Computed values

Q: What does r²SCAN+rVV10 give for LaScTe2 (No. 160)?
A: The elastic stiffness constant C11 is 95.1 GPa, the elastic stiffness constant C12 is 36.6 GPa, the elastic stiffness constant C13 is 52.1 GPa, the elastic stiffness constant C33 is 97.2 GPa, the elastic stiffness constant C44 is 53.5 GPa and the elastic stiffness constant C14 is -8.0 GPa.